First-principles data

## CaCoRu2B2 in Cmmm, no. 65
DFT-PBE results
E_f: -0.27 eV/atom